DFT results

[PBE+U] B6Fe4O15 (R3): energy of formation = -2.36 eV per atom
[DFT (LDA)] O3RuSr (Cmcm) (remark: doubtful: it includes the strain energy of another functional's geometry): energy of formation = -2.19 eV per atom
[DFT-PBEsol] ordered In0.75Ga0.25N (Amm2): energy of formation = -0.09 eV per atom
[optB88-vdW] KLaO6Ru2 (Imm2) (remark: doubtful: it includes the strain energy of another functional's geometry): energy of formation = -2.04 eV per atom
[DFT-PBEsol] rock-salt NbC (Fm-3m): energy of formation = -0.65 eV per atom [observed: formation enthalpy -33.2 kcal/mol, or -0.72 eV/atom (298 K)]
[MACE-MPA-0 (machine-learned potential)] NbS2Se2W (P-6m2) (remark: doubtful: it includes the strain energy of another functional's geometry): energy of formation = -0.76 eV per atom
[DFT-PBE] PtTe (Fm-3m) (remark: doubtful: it includes the strain energy of another functional's geometry): energy of formation = -0.17 eV per atom
[SevenNet-l3i5 (machine-learned potential)] ordered Ti0.5Zr0.5O2 (Cmmm): energy of formation = -3.12 eV per atom [observed: ZrTiO4 (Pbcn): formation enthalpy -2024.1 kJ/mol (298 K)]
[PBE+D3(BJ)] Sn4S4Se3Te (P3m1): energy of formation = -0.39 eV per atom
[DFT (LDA)] WC-type NbN (P-6m2): energy of formation = -1.59 eV per atom [observed: NbN (phase not stated): formation enthalpy -59 kcal/mol (298 K)]
[DFT-PBEsol] PbNbO3 (Pm-3m): energy of formation = -2.06 eV per atom
[DFT-r2SCAN] In3P2Sb (I-4m2): energy of formation = -0.29 eV per atom
[MACE-MPA-0 (machine-learned potential)] ordered Li2HfSi0.5Ge0.5O5 (P-4m2): energy of formation = -2.78 eV per atom
[revTPSS] LuTaYZr (Pmm2) (remark: doubtful: it includes the strain energy of another functional's geometry): energy of formation = 0.17 eV per atom
[DFT-r2SCAN] Hf2Te6Ti (P-3m1) (remark: doubtful: it includes the strain energy of another functional's geometry): energy of formation = -0.93 eV per atom
[DFT-PBE] Cr6In11Lu5 (Amm2): energy of formation = 0.03 eV per atom